Q: What does DFT-HSE06 give for Bi14O20(SO4) (space group #8)?
A: The magnetic moment per atom is 0.00 μB per atom.

Q: What does r2SCAN+rVV10 give for Li6ZnPb (space group #166)?
A: The magnetic moment per atom is 0.00 μB per atom.

Q: What does DFT-r2SCAN give for HfNiSb (space group #62)?
A: The magnetic moment per atom is 0.00 μB per atom.

Task: estimate the HSEsol result for MgIn8Ga16Al6PoO48 (space group C2).
Answer: magnetic moment per atom 0.00 μB per atom

Task: estimate the PBE0 result for Tl4Si5O12 (space group #15).
Answer: magnetic moment per atom 0.00 μB per atom

Q: What does DFT-r2SCAN give for V3Pd5 (space group Pbam)?
A: The magnetic moment per atom is 0.00 μB per atom.

Task: estimate the DFT-r2SCAN result for Ti3Re2Au (space group P4/mmm).
Answer: magnetic moment per atom 0.00 μB per atom

Task: estimate the r2SCAN+U result for Y7Cu16NbO32 (space group #5) (remark: the magnetic order is undecided).
Answer: magnetic moment per atom 0.18 μB per atom

Task: estimate the DFT-r2SCAN result for NbMn (space group #221).
Answer: magnetic moment per atom 0.00 μB per atom

Task: estimate the DFT-r2SCAN result for TaWSi (space group Pnma).
Answer: magnetic moment per atom 0.00 μB per atom

Q: What does DFT-r2SCAN give for La6Ir3Pt (space group #146) (remark: the magnetic order is undecided)?
A: The magnetic moment per atom is 0.04 μB per atom.

Q: What does DFT-r2SCAN give for InSe3 (space group #1)?
A: The magnetic moment per atom is 0.00 μB per atom.

Task: estimate the DFT-HSE06 result for BaLa3Sc4O11(OH) (space group #6).
Answer: magnetic moment per atom 0.00 μB per atom

Q: What does DFT-r2SCAN give for Gd3Tl5 (space group Cmcm)?
A: The magnetic moment per atom is 0.00 μB per atom.

Q: What does HSEsol give for Ga18O19(AsO4)5(NO3) (space group P1)?
A: The magnetic moment per atom is 0.00 μB per atom.

Q: What does DFT-r2SCAN give for ZrTi2C3 (space group #164)?
A: The magnetic moment per atom is 0.00 μB per atom.